DFT results

Crystal & Symmetry & Method & Result \\
\hline
Cs4Sb2IBr2Cl9 & #123 & HSEsol & volume 33.5 Å3/atom \\
BaYCuO3 & #62 & r2SCAN+rVV10 & mass density 5.71 g cm⁻³; E_hull (compound itself excluded from the hull) 91 meV/atom; cohesive energy (E_coh) 5.89 eV/atom \\
MgZrTe3 & Pnma & r2SCAN+rVV10 & ΔHf -0.95 eV/atom \\
TlCuFe2Se2S2 & #119 & DFT-r2SCAN & volume 21.7 Å3/atom \\
MgGaCl3 & #167 & DFT-r2SCAN & magnetic moment 0.00 Bohr magnetons per atom \\
NiCu6Sn & #59 & DFT-r2SCAN & mass density 9.12 g cm⁻³; E_hull (compound itself excluded from the hull) 15 meV/atom; cohesive energy (E_coh) 3.95 eV/atom; electronic density of states at the Fermi level N(EF) 0.32 per eV per atom \\
BiMoS3 & #147 & r2SCAN+rVV10 & volume 22.5 Å3/atom \\
Mg3Fe9O15N & #160 & DFT-r2SCAN & mass density 4.65 g cm⁻³; E_hull (compound itself excluded from the hull) 59 meV/atom; cohesive energy (E_coh) 5.19 eV/atom \\